Calculated properties

LiZnN (F-43m), (110) surface, 7.0 Å film by DFT (PBE) -> electron affinity 2.38 eV
(10-10) aluminium nitride surface, 13.5 Å thick film by DFT (PBEsol) -> surface energy 2.31 J/m2
(10-10) wurtzite zinc telluride surface, 14.8 Å thick film by PBE+D4 -> ionization potential 5.06 eV [measured: ZnTe (F-43m): ionisation energy = 5.79 eV]
Li3LaBi2, (10-10) film, about 12 Å thick, with In for the outermost Li by RPBE -> density of states within about 0.2 eV of the Fermi level 0.362 states/eV per atom
hexagonal TaSiC₂ (P6₃mc, No. 186), substitutional iron on the silicon site (FeSi), site fraction 1/8 by PET-OMat-S (machine-learned potential) -> substitution energy 1.45 eV
monoclinic Sn₂GeSiO₈ (Pm, No. 6), substitutional aluminum on the tin site (AlSn) (site 2 of 2), 25% Al doping by DFT (PBE) (remark: doubtful) -> net spin moment of the cell 0.105 μB, largest spin moment on one atom 0.028 μB
zinc-blende InSb (F-43m), (110) surface, 14.1 Å film by DFT (r2SCAN) -> electron affinity 4.07 eV [measured: electron affinity = 4.59 eV (single crystal, (110) face, photoelectric threshold minus gap)]
trigonal HfSSe (P3m1, No. 156), 2D sheet, thickness of 4 layers by HSE06@PBE -> calculated smallest direct gap 2.494 eV
Hf2MnAs2 (Cm) by DFT (PBE) (remark: doubtful: it includes the strain energy of another functional's geometry) -> formation energy -0.68 eV/atom
(10-10) stage-1 LiC₆ surface, 11.2 Å thick film by DFT (PBEsol) -> surface energy 4.07 J/m2
orthorhombic BaCaTiRuO₆ (Pmmm, No. 47) by DFT-LDA -> calculated band gap 0.00 eV
rock-salt titanium monocarbide (Fm-3m, No. 225), neutral carbon interstitial (Cᵢ), Ti-rich environment, 32 atoms per supercell by DFT-LDA (remark: doubtful: it includes the strain energy of another functional's geometry) -> formation energy 4.59 eV